RbLi2F3(100) surface [I4/mmm], 3.9 Å film by PET-MAD-S 1.6 (machine-learned potential) => surface energy 0.5 J m⁻²